{"formula": "bilayer GaSe (parallel, AbbA BccB → AbbA CaaC sliding)", "case": "under a vertical pressure of 2 GPa, sites lettered from the bottom, anions in capitals", "xc": "DFT (LDA)", "remark": "the same calculation in r2SCAN+rVV10 missed its lab check", "shear domain wall width (Frenkel-Kontorova model) [nm]": 2.78}
{"formula": "amorphous multicomponent oxide with In, Ga and Zn cations in a mole ratio of 2:3:1", "case": "Zn atom (bonded to 4 O; to 5 O without the defect; 2.14 Å from the defect) at an O vacancy (charge +2; the missing O was bonded to 2 Ga and 1 Zn; nearest metals Ga at 2.0 Å, Zn at 2.1 Å, Zn at 2.7 Å, Ga at 3.2 Å and Ga at 3.2 Å)", "xc": "DFT (r2SCAN)", "remark": "not checked against measurements; a learned potential made the glass; includes a lasting rearrangement of the glass; without the cell's charged background, about 0.2 eV higher per unit of positive charge; with the core hole its sign may differ", "initial-state Zn 1s core-level binding energy shift relative to the Zn average in the defect-free film [eV]": 0.62, "defect-induced initial-state shift in the Zn 1s binding energy of the same atom [eV]": 0.57}